Calculated properties

Crystal  Symmetry  System  Method  Remark  Surface energy [J/m2]
monoclinic WMoTeSe3  Cm, #8  (113) face  DFT-r2SCAN  may be polar  0.6
orthorhombic NaAgBeSiS4  C222_1, #20  (221) face  DFT-r2SCAN  -  0.3
Si2BC2P  Cmc21  (310) surface  r2SCAN+rVV10  -  2.3
monoclinic intermetallic Mg3Cu2  C2/m, #12  (001) face  DFT (LDA)  -  0.8
YAl2C2  P63/mmc  (0001) surface  DFT-r2SCAN  -  1.3
orthorhombic iron gallium boride (Fe2GaB2)  Cmmm, #65  (101) face  DFT-r2SCAN  -  1.8
cubic intermetallic Hf2ReCo  Fm-3m, #225  (111) face  DFT-r2SCAN  -  2.6
V2O5  P42/mbc  (201) surface  DFT-r2SCAN  -  0.3
rhombohedral intermetallic ThNiCu2  R-3m, #166  (0001) face, no spin  DFT-r2SCAN  -  1.4
orthorhombic bismuth copper sulfide (BiCuS2)  Pnma, #62  (015) face  r2SCAN+D4  -  0.5
trigonal B4AsP3  P3m1, #156  (10-10) face  r2SCAN+rVV10  -  1.6
Ca2BiTaO6  R3  (01-15) surface  DFT-r2SCAN  -  1.0
orthorhombic Na5WSbSe8  Fdd2, #43  (010) face  r2SCAN+rVV10  perhaps lowered by a distortion  0.3
Ti3Ga  I4/mmm  (100) surface  DFT-r2SCAN  -  1.9
tetragonal intermetallic Ru2ZrAl  P4/mmm, #123  (101) face  DFT-r2SCAN  -  2.5
hexagonal intermetallic Sc3Nb2Bi3  P6_3/mcm, #193  (11-20) face  r2SCAN+rVV10  -  1.3
monoclinic Ti2Nb4N3Cl4F2  C2/m, #12  (001) face  r2SCAN+D4  -  0.1
Na3SbO  Cm  (010) surface  r2SCAN+rVV10  -  0.5
tetragonal rubidium platinum gallium germanide (RbPtGa4Ge2)  P4/mmm, #123  (102) face  r2SCAN+rVV10  perhaps lowered by a distortion  0.7
HfGeSe3  R-3  (01-15) surface  r2SCAN+rVV10  -  0.4
rhombohedral sodium lead tungsten sulfide (NaPb12WS14)  R-3, #148  (10-11) face  r2SCAN+rVV10  -  0.5
rhombohedral intermetallic ScTi6Ru7  R-3, #148  (10-11) face  DFT-r2SCAN  -  2.9
cubic perovskite SrMnO3  -  (100) face  DFT-r2SCAN  may be polar  1.3
Hf2WC3  P63/mmc  (20-23) surface  DFT-r2SCAN  -  3.0
cubic zirconium iron antimonide (ZrFeSb)  F-43m, #216  (111) face  DFT-r2SCAN  -  1.5
olivine-type CaYGaO4  Pnma, #62  (121) face  DFT-r2SCAN  may be polar  1.5
hexagonal molybdenum technetium carbide (Mo2Tc2C3)  P6_3/mmc, #194  (20-27) face  DFT-r2SCAN  -  3.4
trigonal mercury antimonide (HgSb2)  P-3m1, #164  (0001) face  r2SCAN+rVV10  -  0.4
MnNi2CdSb2  I-42d  (111) surface  DFT-r2SCAN  -  1.1
monoclinic lead indium ruthenium oxide (Pb3InRu4O14)  C2, #5  (111) face  DFT-r2SCAN  -  1.1
monoclinic lithium yttrium nitride (Li6YN3)  C2/m, #12  (100) face  DFT-r2SCAN  -  0.4
LiGdHg10Se4S8  Pc  (11-1) surface  r2SCAN+rVV10  perhaps lowered by a distortion  0.4